Calculated properties

Ga2C [P6_3/mmc]
functional: DFT (LDA)
density of states within about 0.2 eV of the Fermi level: 0.101 states/eV per atom

LaRh2B2P [I4/mmm]
functional: DFT-PBEsol
density of states within about 0.2 eV of the Fermi level: 0.122 states/eV per atom
shear modulus (Hill average): 36.82 GPa
Young's modulus (Hill average): 102.5 GPa
elastic constant C11: 291.8 GPa
elastic constant C12: 159.8 GPa
elastic constant C13: 86.23 GPa

YAu2Zn3 [P6/mmm], keeping the YNi2Zn3 lattice
functional: BLYP
density of states within about 0.2 eV of the Fermi level: 0.441 states/eV per atom

Ni5Al3 [Cmmm], +3% biaxial strain parallel to (010)
functional: OFR2
density of states within about 0.2 eV of the Fermi level: 0.456 states/eV per atom
energy relative to the unstrained cell: 13.29 meV/atom
mean in-plane stress, positive in tension: 6.023 GPa

MgTi2Mo [P4/mmm]
functional: optB88-vdW
density of states within about 0.2 eV of the Fermi level: 1.090 states/eV per atom
mean Fermi velocity: 2.560 10⁵ m/s

InGa3N3Sb [P3m1]
functional: DFT-PBEsol
density of states within about 0.2 eV of the Fermi level: 0.174 states/eV per atom

MgSn5 [P-6m2]
functional: PBEsol+D3
density of states within about 0.2 eV of the Fermi level: 0.501 states/eV per atom

SnSeTe [P-3m1], +1.5% biaxial strain parallel to (0001)
functional: DFT (LDA)
remark: doubtful
density of states within about 0.2 eV of the Fermi level: 0.553 states/eV per atom

Co3Rh [Pm-3m], keeping the Ir3Rh lattice
functional: hybrid DFT (HSE06)
remark: doubtful: the run may have ended in a false, metastable or unconverged electronic or spin state
density of states within about 0.2 eV of the Fermi level: 0.451 states/eV per atom
spin polarisation near the Fermi level: -65.69 %
largest spin moment on one atom: 2.305 μB

Ba2SrSc [Pmmm]
functional: DFT (r2SCAN)
density of states within about 0.2 eV of the Fermi level: 1.418 states/eV per atom
mean Fermi velocity: 2.209 10⁵ m/s
Drude plasma energy (mean over directions): 2.429 eV
resistivity times mean free path, ρλ (mean over directions): 27.25 10⁻¹⁶ Ω m²

Ta2CrMn2Re [C2/m]
functional: r2SCAN+rVV10
remark: doubtful
density of states within about 0.2 eV of the Fermi level: 0.778 states/eV per atom
spin polarisation near the Fermi level: 27.56 %
largest spin moment on one atom: 2.523 μB

InPd5As [P4/mmm]
functional: DFT (r2SCAN)
density of states within about 0.2 eV of the Fermi level: 0.158 states/eV per atom